Q: What does r2SCAN+rVV10 give for the reaction O-H* + SiH3(NsBu2) → O-SiH2(NsBu2)* + H2 (first ligand exchange; NsBu2 = di-sec-butylamido) on (101) surface of α-cristobalite SiO2 with 4.9 Q³ silanols per nm² (in-plane supercell area of 1.63 nm²) (remark: not checked against measurements)?
A: The reactant adsorption energy (negative if bound) is -0.78 eV, the energy of the separated products relative to the separated reactants is -1.53 eV, the energy of reaction ΔEr at the most favourable site studied (reactants and products both separated) is -1.64 eV, the reaction energy ΔEr before product desorption, referenced to the separated reactants is -1.61 eV and the gaseous product desorption energy is 0.07 eV.

Task: estimate the RPBE//r2SCAN+rVV10 result for the etch step (*N)2(*NH)Si(NH2) + HF(g) → (*N)2(*NH)SiF + NH3(g) (HF replacing NH2, with a neighbouring group of the surface as the proton's relay) on amorphous Si3N4 with NH2 and NH surface densities of 4.3 and 4.3 nm⁻² (Si center with Si-N distances of 1.71, 1.71, 1.81 and 1.85 Å before reaction, 1.71 Å bond cleaved, 1.16 nm² simulation cell) (remark: not checked against measurements; a proton is already shared or passed in the adsorbed state; one patch of a glass that a learned potential made; one site of one small amorphous model; the surface is metastable, as it has a lower form).
Answer: reactant adsorption energy (negative if bound) -0.54 eV

Task: estimate the rev-vdW-DF2//r2SCAN+rVV10 result for the reaction SbH3(g) → SbH2* + H* (dissociative adsorption; SbH2 goes to the Ge adatom and H to the Ge rest atom) at an adatom and the nearest rest atom (bare Ge and bare Ge) on clean Ge(111)-2×2 with adatoms (1.66 nm² cell) (remark: not checked against measurements).
Answer: adsorption energy before reaction (negative if bound) -0.30 eV and overall reaction energy, from the separated reactants to the product -0.98 eV

Task: estimate the RPBE//r2SCAN+rVV10 result for the reaction Si-H* + Al(NMe2)3 → Si-Al(NMe2)2* + HNMe2 (ligand exchange on a hydrogen-ended surface) on Si(100)-(2×1), with one H on each dimer atom (1.18 nm² cell) (remark: not checked against measurements).
Answer: reactant adsorption energy (negative if bound) 0.49 eV, energy of the separated products relative to the separated reactants 0.47 eV, reaction energy ΔEr before product desorption, referenced to the separated reactants 0.00 eV and gaseous product desorption energy 0.47 eV

Q: What does rev-vdW-DF2//r2SCAN+rVV10 give for the reaction PH3(g) → PH2* + H* (dissociative adsorption; PH2 goes to the Ga atom and H to the As atom) at two bonded surface atoms (bare Ga and bare As) on bare GaAs (110) slab subjected to −1.5% in-plane strain (A = 1.31 nm² per surface cell) (remark: not checked against measurements)?
A: The adsorption energy before reaction (negative if bound) is -0.65 eV and the overall reaction energy, from the separated reactants to the product is -0.36 eV.

Task: estimate the RPBE//r2SCAN+rVV10 result for the reaction O-H* + Ga(iPr)3 → O-Ga(iPr)2* + C3H8 (first ligand exchange) on hydroxylated β-Ga2O3(010), with 5.8 terminal OH and 5.8 bridging OH per nm² (1.37 nm² cell) (remark: not checked against measurements).
Answer: adsorption energy before reaction (negative if bound) 0.52 eV, overall reaction energy, from separated reactants to separated products -0.74 eV, energy of reaction from isolated reactants to isolated products, at the best site identified -1.29 eV, energy of the adsorbed products relative to the separated reactants, before desorption -0.51 eV and product desorption energy -0.23 eV